Hg5Se2Te3 [Cm], on the lattice of Cd5Se2Te3
functional: DFT-PBE
calculated bandgap: 0.00 eV

cubic Zn3MnO4 [Pm-3m, #221]
functional: MACE-MPA-0 (machine-learned potential)
V/N: 10.6 Å^3/atom

tin(II) sulfide, 2D slab, at the lattice parameters of SnSe
functional: optB86b-vdW
remark: doubtful
hole eff. mass (directional harmonic avg.): 1.357 mₑ

hexagonal Ni6BSi2 [P-62m, #189]
functional: DFT-PBE
density: 7.481 g/cm^3
mean distance to the closest neighbouring atom: 2.237 Å
lattice parameter a: 6.132 Å
unit cell dimension c: 2.858 Å
mean first-shell distance at the Ni site: 2.421 Å
experiment: a = 6.105, c = 2.875 Å (Fe2P type (C22))